Calculated properties

HSE06 run on ZnO, N-on-O substitution paired with a S-on-O substitution, charge +2, spin 1/2, about C1 symmetry, nucleus: Zn with 3 O at 1.91 to 1.95 Å and 1 S at 2.38 Å, 3.3 Å from the atom with the most spin finished: quadrupole coupling eQVzz/h of ⁶⁷Zn = 35.8 MHz, field-gradient asymmetry η = 0.10, net spin on the atom (in its Voronoi cell) = 0.023 electrons, net s spin on the atom (in its PAW sphere) = -0.001 electrons, net p spin on the atom (in its PAW sphere) = 0.007 electrons, net d spin on the atom (in its PAW sphere) = 0.011 electrons